Simulation summary

We ran BEEF-vdW on a Zn atom occupying a Pb lattice site (site 2 of 2) in Pb3O4 (lead tetroxide) (space group Pbam, No. 55) (1 of 12 replaced) (remark: doubtful: this method may have relaxed the cell to another structure than the given one) and found that its substitution energy is 0.20 eV.
We ran PET-OMAD-S (machine-learned potential) on TiNb4Ge3 (space group I4/mcm) and found that its shear modulus (Hill average) is 88.42 GPa, its Young's modulus (Hill average) is 225.0 GPa, its elastic constant C11 is 308.1 GPa, its elastic constant C12 is 115.7 GPa, its elastic constant C13 is 92.49 GPa and its elastic constant C33 is 269.8 GPa.
We ran WC on a neutral Mo antisite on the W site (site 3 of 3) in ordered W0.5Mo0.5 (space group Amm2, No. 38) (36-atom supercell) and found that its density of states within about 0.4 eV of the Fermi level is 0.602 states/eV per atom.
We ran GGA-PBEsol on the (1 1 0) facet of YWC2 (space group Pnma, No. 62) (5.8 Å thick layer) and found that its density of states within about 0.2 eV of the Fermi level is 0.382 states/eV per atom.
We ran HSE on a neutral Ni vacancy (next to 4 Fe and 8 Pt) in Fe2Pt4Ni3 (space group C2/m, No. 12) (36 atoms per supercell, pure elements as reference) (remark: doubtful: it includes the strain energy of another functional's geometry) and found that its defect formation energy is 1.39 eV.
We ran HSE03 on Ag2ZnIn (space group I4/mmm) and found that its density of states within about 0.4 eV of the Fermi level is 0.259 states/eV per atom.
We ran HSE12s on a (110)-oriented film of Zr3Ti2Zn (approximately 9 Å thick, with Hf on the outermost Ti sites) and found that its calculated band gap is 0.00 eV.
When a neutral Zr vacancy (14-fold site) in Zr6NiGa2 (space group P-62m, No. 189) (27 atoms per supercell, pure elements as reference) is calculated with TM (remark: doubtful: it includes the strain energy of another functional's geometry), the defect formation energy is 3.27 eV.
When a neutral Si vacancy (8-fold site) in Ca2AuZn4Si3 (space group P-4m2, No. 115) (30-atom supercell) is calculated with HSE, the density of states within about 0.4 eV of the Fermi level is 0.264 states/eV per atom.
We ran GGA-PBEsol on ordered Hf0.75Ti0.25P (space group P3m1, No. 156) and found that its bulk modulus is 153 GPa.
We ran GGA-PBEsol on RuCo2PtAl4 (space group R-3m) and found that its density of states within about 0.4 eV of the Fermi level is 0.437 states/eV per atom.
We ran GGA-PBEsol on Y3InO (space group P63/mmc, No. 194) and found that its energy of formation is -1.47 eV per atom.